First-principles data

Crystal & Symmetry & Case & measured & Theory & Result \\
\hline
CsO3Ru & P63/mmc & - & - & HSE & calculated least direct gap 2.65 eV; density 5.02 g/cm³ \\
CoHO2 & P21/c & no spin & - & r²SCAN & calculated band gap 1.2 eV \\
Cs3VAs2 & C2/c & - & - & the learned potential PET-OMATPES, at its own relaxed structure and not DFT's & volume in a learned potential, at its own relaxed structure 41.13 Å³ per atom; formation energy in a learned potential, at its own relaxed structures -0.526 eV per atom; energy above rivals in a learned potential, at its own relaxed structures 25 meV per atom \\
Li4O8TiV3 & C2/m & - & - & r2SCAN+U & density 4.10 g/cm³; energy above competing phases 3 meV/atom \\
FeF3 & R32 & - & FeF3 (R-3c): saturation magnetisation 0.004 T (300 K); FeF3 (pyrochlore, Fd-3m): ordered moment 3.32 μB (for Fe, neutron diffraction) & r2SCAN+U & largest atomic moment 4.07 μB; magnetisation 0.20 T; lead of parallel spins over the best other order -131 meV per magnetic atom \\
Cs3As2Br9 & P-3m1 & - & - & r2SCAN+rVV10 & calculated band gap 2.1 eV \\
Co2NP2Sr & I4/mmm & - & - & r²SCAN & calculated band gap 0.0 eV \\
CrO4Sb & I41md & - & - & r²SCAN & volume 11 Å³ per atom \\